Calculated properties

| Formula | Functional | Nearest-neighbour distance to Rh at the foot of the step [Å] | AIM atomic charge at the step's foot [e] | Absolute value of the Hirshfeld magnetic moment at the step's foot [Bohr magnetons] |
|---|---|---|---|---|
| single Bi atom adsorbed at a close-packed step of Rh(100) | DFT-PBEsol | 2.75 | 0.48 | 0.00 |